DFT results

r2SCAN+rVV10 predicts that the band of the wag of SiH2 bonded to C and Ge (mixed with the rock of CH3 bonded to Si; one mode per cell) at the reacting site after the step SiH3CH3(g) → SiH2CH3* + H* (at neighbouring atoms of two dimers in one row (bare Si and bare Ge)) on clean Si(001)-2×1 (2.4 nm² cell) (remark: the product may have lower forms) has a ν̃_harm of 668 cm-1 and a harmonic frequency with H replaced by D of 492 cm-1.

r2SCAN+rVV10 gives a loss peak (mostly the O-H stretch of hydrogen-bonded OH bonded to two Hf) in the infrared difference spectrum (after less before, reacting groups only, field normal to the surface, 20 cm-1 line width) of the step OH* + aniline → NHPh* + H2O on hydroxylated m-HfO2(-111) surface (OH coverage: 2.3 nm⁻² terminal, 2.3 nm⁻² bridging) (1.3 nm² cell) (remark: such values missed their lab check in r2SCAN+rVV10; the product may have lower forms) a ν̃_harm of 3112 cm-1.

r2SCAN+rVV10 predicts that the band of the Si-O stretch of OH bonded to Si (mixed with the bend of OH bonded to Si; motion of the slab's own bonds; one mode per cell) at the reacting site after the step O-H* + SiCl4 → O-SiCl3* + HCl on amorphous SiO2 surface with 4.1 OH groups per nm² (1.5 nm² cell) (remark: such values missed their lab check in r2SCAN+rVV10; one small patch, and a learned potential made the glass; the product may have lower forms) has a ν̃_harm of 902 cm-1.

PBEsol at r2SCAN's lattice gives the complex formed by a carbon dopant on an aluminum site and a hydrogen interstitial in α-Al2O3 (R-3c, rhombohedral) (charge 0, C3 symmetry, local vibrational mode: the highest of 4, mainly a stretch of C-H) a ν_harm of 3505 cm-1.

PBEsol at r2SCAN's lattice gives a carbon interstitial in monoclinic Ga2O3 (charge +2, C1 symmetry, local vibrational mode: the highest of 3, mainly a stretch of O-C) (remark: its lab check passed, but had no case like this) a ν_harm of 1461 cm-1.

HSE06 at r2SCAN's lattice predicts that a boron dopant on a silicon site in β-Si3N4 (charge 0, Cs symmetry, local vibrational mode: the 2nd highest of 2, in a phonon gap) (remark: its lab check passed, but had no case like this) has a harmonic wavenumber for a supercell of 84 lattice sites with single-k-point sampling of 846 cm-1.

RPBE at r2SCAN's lattice gives a nitrogen interstitial in InGaZnO4 (P2/m, monoclinic) (Ga and Zn ordered in rows, charge +2, C1 symmetry, local vibrational mode: the 3rd highest of 3 found about its light atoms, mostly of atoms other than the defect's N) (remark: its lab check passed, but had no case like this; further local modes may be missing) a ν_harm of 737 cm-1.

ωB97X-D3(BJ) gives gaseous ZrClBr⁺ (doublet, cation of: bromochlorozirconium) a harmonic vibrational frequency of mode 1 of 3 (ascending order) of 80 cm-1, a harmonic vibrational frequency of mode 2 of 3 (ascending order) of 346 cm-1 and a harmonic vibrational frequency of mode 3 of 3 (ascending order) of 472 cm-1.